DFT results

[r2SCAN+rVV10] BaCd2O3 [Immm] (remark: doubtful): reciprocal of the direction-averaged inverse hole effective mass = 0.854 mₑ
[GFN1-xTB (tight binding)] monoclinic Mo₃S₃Se₂Te [Cm] (remark: doubtful: it relaxed to a cell whose proportions differ from the given one's by over 8%): reciprocal of the direction-averaged inverse hole effective mass = 1.187 mₑ, Hill shear modulus = 38.64 GPa, Young's modulus E in the Hill approximation = 95.39 GPa, Voigt-Reuss-Hill Poisson ratio ν_VRH = 0.234